Calculated properties

LaGa3 (C2/m), (001) surface, 13.9 Å film / DFT (LDA) / WF: 4.05 eV
Hg2Zn4S5Se (P3m1, #156), Ga_{Hg} defect (site 1 of 2), substitution level 1/6 / PET-OMat-S+D3(BJ) (machine-learned potential) / substitution energy: -0.94 eV
BeCdSSe (P3m1, #156) / PET-OMAD-S (machine-learned potential) / E_f: -0.60 eV per atom
Sc6Ru5Ge (Immm, #71) / DFT-r2SCAN / unit-cell edge length a: 4.516 Å / unit-cell edge length b: 6.508 Å / cell parameter along the c axis: 13.56 Å / D_calc: 7.064 g/cm³ / average distance from each atom to its closest neighbor: 2.753 Å / minimum interatomic distance: 2.727 Å
LaGaAl2O6 (P-1, #2) / DSH / calculated VBM–CBM gap: 6.85 eV
Ti3NbCo8 (Cm), Ta substituting for Ti (next to 12 Co and 4 Ti), 1 in 9 / DFT-PBEsol (remark: doubtful: it relaxed to a cell whose proportions differ from the given one's by over 8%) / substitution energy: 0.25 eV
SrNi2V2O8 (R-3, #148), neutral Vac_{V} defect, calculated in a cell of 52 atoms / DFT-PBEsol / total spin moment ms of the cell: 0.997 μB / maximum local spin moment: 1.279 μB
TiAl5 (C2/m, #12) / r2SCAN-L / density of electronic states g(E) within roughly 0.2 eV on either side of the Fermi level: 0.676 states/eV per atom